First-principles data

| Compound | Space group | Theory | Remark | K0 [GPa] |
|---|---|---|---|---|
| cubic CsHgCl3 | - | PBE | - | 28 |
| W2GeSi3 | #38 | SevenNet-l3i5 (machine-learned potential) | - | 223 |
| LuLa | #187 | PET-OMat-S (machine-learned potential) | - | 33 |
| Co2NiRuSi8 | #123 | GFN1-xTB (tight binding) | doubtful: it relaxed to a cell whose proportions differ from the given one's by over 8% | 131 |
| SnGe7Si2 | #160 | PET-OMat-S (machine-learned potential) | - | 58 |
| Na9Sb2P | #71 | PET-MAD-S 1.6 (machine-learned potential) | - | 22 |
| Sn2SiGe3 | P3m1 | PET-OMAD-S (machine-learned potential) | - | 56 |
| SbPbAsO6 | P312 | PBE | - | 100 |
| CuZnAl4 | #97 | PET-OMAD-S (machine-learned potential) | - | 90 |
| Hf2CO | #166 | MACE-MPA-0 (machine-learned potential) | - | 213 |
| Si4GeSn3 | R3m | GFN1-xTB (tight binding) | - | 64 |
| YBi3Cl12 | #229 | PET-MAD-S 1.6 (machine-learned potential) | - | 36 |
| CoNiCu | #156 | EAM (force field) | - | 155 |
| SrZnAlSi2 | P3m1 | SevenNet-l3i5 (machine-learned potential) | - | 54 |
| Na2TaNbO6 | R3 | PBE | - | 114 |
| CoCu2 | #12 | MACE-MPA-0 (machine-learned potential) | - | 149 |
| Fe5Rh2Pd3 | P4/mmm | PET-OMat-S (machine-learned potential) | - | 143 |
| MnFeSe2 | P-3m1 | PET-OMat-S (machine-learned potential) | - | 106 |
| MoSi3C4 | #156 | PET-OMAD-S (machine-learned potential) | - | 213 |
| Co3Ag | #139 | MACE-MPA-0 (machine-learned potential) | - | 166 |
| SnPb3F8 | Pm-3m | PBEsol | - | 78 |
| Sn2SiGeO8 | #47 | SevenNet-0 (machine-learned potential) | - | 205 |
| Si3Ge2Sn | Imm2 | PBEsol | - | 73 |
| Al5As4Sb | #160 | PBEsol | - | 67 |
| Hg2Zn3S5 | R3m | Stillinger-Weber (force field) | - | 86 |
| Si5Ge3 | #215 | PET-OMAD-S (machine-learned potential) | - | 80 |
| Mg4ZnO5 | #71 | PBEsol | - | 166 |
| K4AgAuAs2 | #12 | revPBE | - | 19 |
| In2GaAl2As5 | #160 | PBEsol | - | 64 |
| Li4Cl3Br | #166 | PET-OMat-S (machine-learned potential) | - | 29 |
| W2MoS4Se2 | Cm | PET-OMat-S+D3(BJ) (machine-learned potential) | - | 56 |
| LuSc2TaO7 | #20 | MACE-MPA-0 (machine-learned potential) | - | 156 |